{"compound": "interstitial N at the asymmetric 70° grain boundary (10 -6 -4 1)/(8 -6 -2 -9) in hcp Ru", "system": "site ranked 92 of 130 from the most stable by a learned potential, 0.99 solute atoms per nm²", "method": "DFT (r2SCAN)", "remark": "not checked against measurements", "segregation energy from its most stable site in bulk Ru (negative if bound) [eV]": -0.49}